First-principles data

According to DFT (PBEsol), a (110)-oriented surface of titanium(III) nitride (TiN) (t_film = 4.5 Å) has a mean distance to the nearest neighbour of 2.042 Å, a distance between the film's outermost nuclei of 2.934 Å and a shortest distance between two atoms of 1.995 Å.
At the HSE06 hybrid DFT level, a (110)-oriented surface of ordered Hf0.5Ti0.5O2 (I41md, tetragonal) (t_film = 9.4 Å) shows a calculated band gap of 4.6 eV. Experiment gives Hf0.5Ti0.5O2 (orthorhombic, Pbcn) an optical gap of 3.42 eV (film, as deposited, indirect allowed transition, XPS Hf:Ti 0.48:0.52, optical absorption).
At the DFT (PBE) level, HfNi2Sb (P63/mmc, hexagonal) shows a lattice constant a of 4.217 Å, a lattice constant c of 8.267 Å, a density of 10.89 g/cm³, a mean distance to the nearest neighbour of 2.591 Å and a shortest distance between two atoms of 2.529 Å.
According to PET-OMat-S (machine-learned potential), In3Ga3As4PSb (Pm, monoclinic) has a volume of 27 Å³ per atom.